Computed values

r2SCAN gives interstitial F in ZrC in Fm-3m (another low site, F takes a site of C and pushes that atom out, F next to 6 Zr and 1 C, host C displaced off the lattice sites, 0.21 Å from the nearest ideal C site) a closest F-Zr contact of 2.36 Å and a closest F-C contact of 2.61 Å.